DFT results

* BeMgO2 in I-42d, no. 122: mBJ electron effective mass 0.49 m_e
* O4TiZr in P-421m, no. 113, uniaxially strained by +1% along [001]: TASK (remark: doubtful) electron effective mass 4.19 m_e
* C48H20I4 in P-1: optB86b-vdW (remark: doubtful) electron effective mass 3.08 m_e
* C12H12N2Te2 in P-1, no. 2, 2 GPa: HISS electron effective mass 0.81 m_e
* CsHgLiTe2 in I-4m2, no. 119: MS0 electron effective mass 0.15 m_e
* CdIn2O6Si in R3, no. 146: rMS-RPBEl electron effective mass 0.21 m_e
* corundum-type In2O3, -4.5% [1-100] uniaxial strain, lateral dimensions fixed: DFT (PBEsol) electron effective mass 0.17 m_e [lab value: unstrained In2O3 (cubic, Ia-3): electron mass 0.3 m_e]
* wolframite-type GaO4Ta, (001) biaxial strain, ε = +1%: HSE06 hybrid DFT electron effective mass 0.85 m_e
* Al2InSb3 in Imm2, no. 44: DFT (PBEsol) electron effective mass 0.05 m_e
* CdS in P3m1, no. 156, with the lattice vectors of HgS: r2SCAN meta-GGA electron effective mass 0.15 m_e [lab value: unstrained CdS (wurtzite, P63mc): electron mass 0.208 m_e]
* Lu2SSe2 in Immm, no. 71, uniaxially strained by -2% along [001]: DFT (PBEsol) electron effective mass 0.31 m_e
* C4H16B5NO11 in P1, no. 1, +1.5% (001) biaxial strain, out-of-plane dimension fixed: PBEsol+D3 electron effective mass 0.73 m_e